Computed values

When rhodium dissolved at low concentration in Ti3P-type Ta$_{3}$Si is calculated with DFT-r2SCAN, the dilute heat of solution of Rh is -0.19 eV, the enthalpy of dissolution per Rh atom at saturation is 1.07 eV, the Rh solute misfit volume ΔV is 3.2 Å^3 and the Rh–vacancy binding energy is 0.19 eV. When GeTa$_{4}$Te$_{4}$(010) (Ibam) is calculated with r2SCAN+rVV10, the surface energy σ is 0.15 J/m². When ordered SnSe$_{0.5}$S$_{0.5}$ (Pmc2$_{1}$) is calculated with the study of doping limits (r2SCAN+rVV10, against HSE06's band edges), the p-type dopability limit above the valence band edge is -0.56 eV and the E$_{C}$ − E$_{F}$ at the n-type doping limit is 0.02 eV. We ran r2SCAN+rVV10 on Sc25Te36 (C2/m) and found that its V/N is 29.3 Å3/atom. We ran DFT-HSE06 on Ca5Mg4V6O24 (C2) and found that its calculated E$_{g}$ is 4.97 eV. In the lab, Ca5Mg4V6O24 (Ia-3d) shows an optical gap of 2.59 eV (powder, undoped, UV-vis diffuse reflectance). We ran optB86b-vdW on BaPbSeBrF (P4/nmm) and found that its E$_{form}$ is -2.13 eV/atom. When interstitial F in MgO (Fm-3m) is calculated with the study of a defect (r2SCAN, against HSE06's band edges), the defect formation enthalpy at mid-gap E$_{F}$ under the growth conditions most favourable to the defect is 4.72 eV and the E$_{f}$(F_i) at E$_{F}$ = E$_{VBM}$ + E$_{g}$/2 with μ_F at its elemental value is 1.39 eV. We ran band alignment in G0W0 (on r2SCAN's bands) on V$_{2}$W$_{2}$MoO$_{14}$(001) (P1) and found that its G₀W₀ ionisation potential (IP) is 9.77 eV and its G0W0 electron affinity of the most stable surface is 6.69 eV. When CuAsTe (P2$_{1}$/m) is calculated with DFT-r2SCAN, the net magnetic moment μ is 0.00 Bohr magnetons per atom. When Ni$_{6}$BP$_{2}$(103) (I4/mmm) is calculated with DFT-r2SCAN, the E$_{ads}$ of H$_{2}$O (r2SCAN) is -0.46 eV, the E$_{ads}$ of NH$_{3}$ (r2SCAN) is -0.88 eV and the r2SCAN adsorption energy difference (H$_{2}$O minus NH$_{3}$) is 0.43 eV. We ran DFT-r2SCAN on ordered KTa$_{0.5}$Nb$_{0.5}$O$_{3}$(001) (P4/mmm) and found that its surface energy σ is 1.10 J/m². When Ti$_{2}$PSe$_{2}$ (P$\bar{3}$m1) is calculated with DFT-r2SCAN, the density ρ is 4.70 g/cc, the formation energy ΔE$_{cp}$ relative to the most competing phases is 18 meV per atom, the E$_{coh}$ is 4.85 eV/atom and the density of states at the Fermi level is 0.39 per eV per atom.